crystal  case  theory  remark  result
β-Si3N4(0001) with 6.0 NH2 and 6.0 NH per nm²  etch step (*N)SiF3 + H(g) → *N• + SiHF3(g) (H• breaking the last Si-N back bond, from the Si side; once the site has reacted with 2 HF), 1.50 nm² cell  r2SCAN+rVV10  this method missed its lab check on barriers; a lower path may exist; any barrier to the etchant's arrival is left out; semilocal DFT tends to lower or remove radicals' barriers; the saddle covers only a later part of the step; the saddle covers only part of the step  reverse activation barrier with respect to the adsorbed final state 0.27 eV
α-cristobalite SiO₂(101) slab with 4.9 single Si–OH groups per square nanometer of surface  reaction O-Ta(NMe2)4* + N2H4 → O-Ta(NMe2)3(NHNH2)* + HNMe2 (co-reactant's ligand exchange; following O-H* + Ta(NMe2)5 → O-Ta(NMe2)4* + HNMe2; the grafted Ta is bonded to one O of the surface), 1.63 nm² cell  HSE06-D3(BJ)//r2SCAN+rVV10  r2SCAN+rVV10 missed its lab check on barriers; a barrierless path may exist; a higher saddle may lie on the way; the saddle covers only a later part of the step; the saddle covers only part of the step  reverse activation barrier E_a,r with respect to the adsorbed products 0.10 eV
dimerized Si(100)-(2×1) with one terminal Si-Cl bond per dimer atom  etch step (*Si)2(*SiCl)SnCl + Cl2(g) → (*Si)2SnCl2 + *SiCl2 (Cl2 breaking the Sn-Si dimer bond; Sn in place of the reacting Si atom), 1.18 nm² cell  RPBE//r2SCAN+rVV10  r2SCAN+rVV10 missed its lab check on barriers; a lower path may exist; a spin crossing wasn't calculated; a state is metallic, and so sensitive to the k-mesh; its electronic state is in doubt; other bonds change too; the product isn't quite the equation's  reverse barrier 2.29 eV
chlorinated α-Al₂O₃(0001) carrying 5.1 terminal Cl and 5.1 μ-OH groups per nm²  reaction O-H* + BCl3 → O-BCl2* + HCl (first ligand exchange), 1.37 nm² cell  rev-vdW-DF2//r2SCAN+rVV10  r2SCAN+rVV10 missed its lab check on barriers; other bonds change too  reverse activation barrier E_a,r with respect to the adsorbed products 0.82 eV